Computed values

Q: What does DFT-HSE06 give for V6ZnAu (Pm-3)?
A: The calculated bandgap energy is 0.00 eV.

Task: estimate the DFT-r2SCAN result for Ba2TcH7 (Cm) (under +2.25% shear between [001] and [010]).
Answer: lowest q = 0 optical phonon frequency ν_opt (minus sign if imaginary) 47.14 1/cm

Task: estimate the DFT-HSE06 result for YPt2Cu (P4/mmm).
Answer: K0 149 GPa

Q: What does optB88-vdW give for AuPd2Al4 (Cmmm)?
A: The formation enthalpy is -0.64 eV atom⁻¹.

Task: estimate the MS1 result for NiIn2 (P4/mmm).
Answer: mean atomic volume 19.3 Å³ per atom

Q: What does r2SCAN-L give for Cd5Se2Te3 (R3m) (remark: doubtful: it includes the strain energy of another functional's geometry)?
A: The formation enthalpy is -0.59 eV atom⁻¹.

Task: estimate the AM05 result for CGe2Si5 (I-42m).
Answer: lowest q = 0 optical phonon frequency ν_opt (minus sign if imaginary) 135.6 1/cm

Task: estimate the DFT-PBEsol result for ZrMo3N2 (Amm2) (remark: without LO-TO splitting).
Answer: maximum zone-center phonon frequency (no LO-TO splitting) 688 1/cm

Q: What does GW (G0W0 from r2SCAN) give for ZrAuAl (F-43m)?
A: The calculated bandgap energy is 0.97 eV.

Q: What does DFT (LDA) give for Na2AgAuF8 (Fmmm)?
A: The K0 is 57 GPa.

Q: What does DFT-HSE06 give for FeNi4 (I4/m) (remark: doubtful; without LO-TO splitting)?
A: The maximum zone-center phonon frequency (no LO-TO splitting) is 273 1/cm.

Q: What does DFT-PBEsol give for RbMgAsBr3Cl3 (P1)?
A: The mean atomic volume is 31.6 Å³ per atom.

Task: estimate the DFT-r2SCAN result for ZnCdSn3O8 (Cm) (uniaxially strained by +0.5% along [010]).
Answer: maximum distance from Sn to its first-shell neighbors 2.115 Å and strain averaged over the two transverse directions -0.138 %

Q: What does PET-MAD-S 1.6 (machine-learned potential) give for Nb6VAl (Cmmm)?
A: The lowest q = 0 optical phonon frequency ν_opt (minus sign if imaginary) is 109.0 1/cm.

Task: estimate the DFT-PBEsol result for Ta3NbW2Ag2 (Pmm2).
Answer: K0 202 GPa

Task: estimate the DFT-r2SCAN result for Sn2Ge5C (Cmm2) (+0.8% equibiaxial strain in (100)).
Answer: maximum distance from Ge to its first-shell neighbors 2.608 Å and perpendicular strain ε⊥ along the (100) normal -0.488 %